We ran DFT (r2SCAN) on Zr4N(010) (space group Cmce) (Zr termination above Zr and N) and found that its work function is 3.35 eV.

When Sc3Rh4Zn(0001) (space group R-3m) (Rh termination above Sc) is calculated with DFT (r2SCAN), the work function is 4.05 eV.

When Ti5Si2P2(110) (space group Cmce) (Si termination above Ti) is calculated with DFT (r2SCAN), the work function is 3.95 eV.

When Zr10Al6O(10-10) (space group P-31m) (2 Al termination above 2 Zr) is calculated with DFT (r2SCAN), the work function is 4.40 eV.

When MAX-phase Ta2GaC(10-11) (C termination above Ga) is calculated with DFT (r2SCAN), the work function is 4.49 eV.

When CrNi2Ir(101) (space group I-4m2) (a half-occupied layer of Ni termination above Ni and Ir) is calculated with DFT (r2SCAN), the work function is 4.70 eV.

When MnPd5(10-11) (space group P-62m) (a half-occupied layer of Mn termination above Pd) is calculated with DFT (r2SCAN), the work function is 4.54 eV.

When Sn2Te5(20-1) (space group C2/m) (Te termination above Te and Sn) is calculated with r2SCAN+rVV10, the work function is 4.84 eV.

When Mg13Al14(100) (space group Im-3m) (4 Mg termination above 4 Al) is calculated with DFT (r2SCAN), the work function is 3.76 eV.

When the (100) surface of Sc2MnRh5B2 (space group P4/mbm) (ending in Sc over Rh) is calculated with DFT (r2SCAN), the work function is 4.19 eV.

When LaIr5(11-20) (space group P6/mmm) (LaIr3 termination above 2 Ir) is calculated with DFT (r2SCAN), the work function is 3.99 eV.

We ran DFT (r2SCAN) on the (010) surface of CaIr2O6 (space group Pnma) (ending in CaO2 over O) and found that its work function is 4.28 eV.

When the (001) surface of Ti2Cu (space group I4/mmm) (ending in Ti over Ti) is calculated with DFT (r2SCAN), the work function is 3.86 eV.

When La4MgCo(100) (space group F-43m) (a half-occupied layer of Mg termination above 2 Co) is calculated with DFT (r2SCAN), the work function is 3.18 eV.

We ran DFT (r2SCAN) on Ca3Au2Ga4(100) (space group C2/m) (Ca termination above Ga) and found that its work function is 2.83 eV.

We ran r2SCAN+rVV10 on BeCdSn2As4(110) (space group I-42m) (a half-occupied layer of As termination above 2 Sn) and found that its work function is 4.66 eV.

We ran DFT (r2SCAN) on La2RuRh3As4(100) (space group P-4m2) (LaRuRhAs2 termination above LaRh2As2) and found that its work function is 3.99 eV.

When ZrWMo(011) (space group Imma) (Zr termination above W) is calculated with DFT (r2SCAN), the work function is 3.45 eV.

When CuMnHfSe4(110) (space group Imma) (0.5 Se (out of MnHfSe4) termination above Cu) is calculated with DFT (r2SCAN), the work function is 5.49 eV.

We ran DFT (r2SCAN) on the (001) surface of HoRuSi (space group Pnma) (ending in Ho over Si) and found that its work function is 2.79 eV.

When trigonal V6C5(0001) (2 C termination above 3 V) is calculated with DFT (r2SCAN), the work function is 5.88 eV.

We ran DFT (r2SCAN) on BaRh2B2(001) (space group I4/mmm) (a half-occupied layer of Ba termination above B) and found that its work function is 2.10 eV.

When the (100) surface of ScMgCo4 (space group F-43m) (ending in half a plane of Mg over 2 Co) is calculated with DFT (r2SCAN), the work function is 3.98 eV.

When Ba4AgZn3(001) (space group Pmm2) (Ba termination above Zn, Zn, Ba, Ba and Ag) is calculated with DFT (r2SCAN), the work function is 1.98 eV.

We ran DFT (r2SCAN) on Fe3Co(101) (space group Immm) (a half-occupied layer of Fe termination above Fe and Co) and found that its work function is 3.97 eV.

We ran DFT (r2SCAN) on RuGa2(010) (space group Fddd) (Ga termination above Ru) and found that its work function is 4.98 eV.

When ZrAg2(101) (space group I4/mmm) (Ag termination above Ag) is calculated with DFT (r2SCAN), the work function is 4.01 eV.

We ran r2SCAN+rVV10 on the (111) surface of In3Se2 (space group Fdd2) (ending in In over Se and In) and found that its work function is 4.21 eV.

We ran DFT (r2SCAN) on the (0001) surface of SrMgAu2Ga2 (space group P-3m1) (ending in half a plane of Sr over Ga) and found that its work function is 2.18 eV.

We ran DFT (r2SCAN) on Sc6Se2S3(001) (space group C2/m) (a half-occupied layer of Se termination above 3 Sc) and found that its work function is 4.37 eV.

When MgAu2Ga(0001) (space group P63/mmc) (Mg termination above Au) is calculated with DFT (r2SCAN), the work function is 3.27 eV.

We ran DFT (r2SCAN) on Ti6PdSb(110) (space group Pm-3) (a half-occupied layer of PdSb termination above 2 Ti) and found that its work function is 3.86 eV.